First-principles data

SrTaNO2(010) [Pmc21], d_slab = 5.7 Å; PBE; IP: 3.65 eV
MgPbO2 [P4mm], freestanding sheet, 1-layer-thick film; HSE06@PBE (remark: doubtful); IP: 5.75 eV